DFT results

| compound | space group | case | functional | remark | result |
|---|---|---|---|---|---|
| K2SbOF5 | Cm, no. 8 | - | r2SCAN+rVV10 | - | incompressibility 35 GPa |
| Ca2PdSnS6O24 | R3, no. 146 | - | HSEsol | - | calculated E_gap 3.03 eV |
| K4CuCl5 | C2/m | - | r2SCANh | - | volume per atom 30.4 Å³/atom |
| AlCuF6(01-12) surface | R-3, no. 148 | - | HSE06, as a correction to r2SCAN+rVV10 | - | HSE06 ionization potential 12.45 eV; E_vac − E_CBM (HSE06, most stable face) 8.59 eV |
| Ga32As31 | P-43m, no. 215 | - | r2SCAN+rVV10 | - | calculated density 5.31 g/cm³; energy relative to the most stable decomposition products 47 meV atom⁻¹; cohesive energy E_c 3.43 eV per atom; DOS at the Fermi level 0.12 per eV per atom |
| ordered Mg0.5Hg0.5O | R-3m, no. 166 | - | r2SCAN+rVV10 | - | calculated density 8.12 g/cm³; energy relative to the most stable decomposition products 1 meV atom⁻¹; cohesive energy E_c 3.80 eV per atom |
| In2BeSiO6 | C2, no. 5 | - | r²SCAN | - | volume per atom 10.8 Å³/atom |
| ordered In0.5Al0.5F3 | R-3, no. 148 | - | r²SCAN | - | calculated E_gap 6.28 eV |
| Ir4BiPb3O14 | Pmma, no. 51 | - | r²SCAN | - | calculated density 11.10 g/cm³; energy relative to the most stable decomposition products 1 meV atom⁻¹; cohesive energy E_c 4.69 eV per atom; DOS at the Fermi level 0.27 per eV per atom |
| calcium magnesium silicide | P63/mmc, no. 194 | - | r²SCAN | - | total magnetic moment per atom 0.00 μB/atom |
| Hf3La4O12 | P-1, no. 2 | - | HSE | - | volume per atom 14.8 Å³/atom |
| Hf2YRbO6 | P21/c, no. 14 | - | r²SCAN | - | calculated density 7.30 g/cm³; energy relative to the most stable decomposition products 19 meV atom⁻¹; cohesive energy E_c 6.96 eV per atom |
| Al2GaZn2Cd2Cu3Te8Se2 | C2, no. 5 | - | r²SCAN | - | incompressibility 53 GPa |
| CsSiAsTe | C2/c | - | r²SCAN | - | calculated E_gap 0.78 eV |
| Be2MgN2 | P63/mmc, no. 194 | - | r²SCAN | - | total magnetic moment per atom 0.00 μB/atom |
| ScPd2LiTe2(101) surface | I-42d, no. 122 | - | RPBE | - | adsorption energy of atomic hydrogen at the GGA-RPBE level -0.04 eV |
| RuCeRa2O6 | Fm-3m, no. 225 | - | r²SCAN | - | E_form -2.69 eV per atom |
| H2SiCO | P4/m, no. 83 | - | r2SCAN+rVV10 | no self-trapped carrier was found | E_ST(h⁺) 0.00 eV |
| Ti3Y2O7S2 | Cmc21, no. 36 | - | r²SCAN | - | incompressibility 106 GPa |
| SrGeO3 | Pm-3m | O vacancy | a hydrogen-like model (on r2SCAN's band mass) | a hydrogen-like estimate | depth of the defect donor level from the conduction band edge (HSE06 hybrid functional) 0.01 eV; HSE06 energy separation between the deepest anion vacancy level and the nearer band edge 0.02 eV |
| Al7O9N | C2/m, no. 12 | - | SCAN | - | total magnetic moment per atom 0.00 μB/atom |
| Cu2ZrP2(105) surface | I4/mmm, no. 139 | - | RPBE | - | adsorption energy of atomic hydrogen at the GGA-RPBE level -0.10 eV; E_ads of CO (RPBE) -0.93 eV; ΔE_H* − ΔE_CO* from RPBE 0.83 eV |
| AlCrO3 | R3c | - | r²SCAN | - | hole effective mass in the heaviest direction 6.19 m0; separation ΔE between the top valence band and the next lower band at the hole band edge 0.20 eV; smallest separation ΔE_min to the next band for near-edge hole states 0.00 eV; splitting between the spin-up and spin-down valence band maxima 1.76 eV |
| Mo16NiMg7O32 | Cmm2, no. 35 | - | r2SCAN+U | - | E_form -2.17 eV per atom |